[DFT-r2SCAN] Ta2Ru3Al (#123): calculated Eg (with SOC) = 0.00 eV
[DFT-r2SCAN] Sc14HfZr (#38): EFG tensor eigenvalue Vzz for Hf = 10.4 ×10²¹ V/m², EFG asymmetry (Hf) = 0.72, absolute value of eQV_zz/h at the hafnium nucleus = 846 MHz, highest ν_NQR(Hf) = 171 MHz, EFG tensor eigenvalue Vzz for Zr = 4.84 ×10²¹ V/m², EFG asymmetry (Zr) = 0.66
[DFT-r2SCAN] CeCr2B6 (Immm): maximum ρλ over the transport axes = 23.2 ×10⁻¹⁶ Ω m²
[DFT-HSE06] SrCa2BN3 (#123): calculated Eg (direct) = 0.92 eV, calculated Eg (with SOC) = 0.88 eV